Calculated properties

Task: estimate the DFT-HSE06 result for IrNb [P2₁/m] (remark: doubtful: it includes the strain energy of another functional's geometry).
Answer: ΔEf -0.66 eV per atom

Q: What does vdW-DF-cx give for Nb₅Si₃ [I4/mcm]?
A: The density of states N(E) averaged over approximately EF ± 0.4 eV is 0.424 states/eV per atom.

Task: estimate the DFT-r2SCAN result for Hf₂Y₂N₃(001) [C2/m] (16.4 Å thin film).
Answer: electron work function 3.74 eV

Task: estimate the r2SCAN+SOC result for Pd₂SrSi₂(100) [I4/mmm] (4.3 Å thin film) (remark: doubtful: it includes the strain energy of another functional's geometry).
Answer: γ_surf 1.07 J m⁻²

Task: estimate the DFT-r2SCAN result for a Br-on-Se substitution in InPd₅Se [P4/mmm] (1 in every 4 substituted).
Answer: substitution energy 1.53 eV

Q: What does DFT (LDA) give for Co₂Zr₂TiHfSi₄ [C222] (remark: doubtful: it includes the strain energy of another functional's geometry)?
A: The ΔEf is -0.58 eV per atom.

Q: What does DFT-PBEsol give for a (110) film of Y8RuCu2 (about 10 Å thick (on the ordered crystal's own axes), with La for the outermost Y)?
A: The mean NN distance is 2.720 angstrom, the thickness excluding van der Waals radii is 9.120 angstrom and the shortest interatomic distance between a substituted site and the remainder of the film is 2.464 angstrom.

Task: estimate the rVV10 result for a Cl-on-S substitution (site 1 of 4) in Zr₂Hf₃S₈Te₂ [P-3m1] (1 in every 32 substituted).
Answer: substitution energy -0.09 eV

Q: What does TASK give for AcHO₂(100) [P2₁/m] (17.3 Å thin film)?
A: The valence band maximum below the vacuum level is 4.31 eV.

Q: What does rev-vdW-DF2 give for a Bi-on-As substitution in Rh₂AsSb [P2₁/c] (25% Bi doping)?
A: The density of states N(E) averaged over approximately EF ± 0.4 eV is 0.525 states/eV per atom.

Q: What does DFT-r2SCAN give for a neutral Co-on-Mo antisite defect (site 1 of 2) in CoRhRuMo [Pm] (32 atoms per supercell)?
A: The density of states N(E) averaged over approximately EF ± 0.4 eV is 0.768 states/eV per atom, the degree of spin polarisation around EF is -7.30 %, the net spin magnetization integrated over the cell is 11.44 Bohr magnetons and the maximum local spin moment is 2.059 Bohr magnetons.

Task: estimate the DFT-r2SCAN result for WTi₂P₂ [P4/mbm].
Answer: C33 290.7 GPa, C44 123.3 GPa, VRH Poisson's ratio 0.255, polycrystalline longitudinal elastic wave velocity vl 6.437 km s⁻¹, speed of sound (shear waves, polycrystal) 3.690 km s⁻¹ and θD^el 505.4 K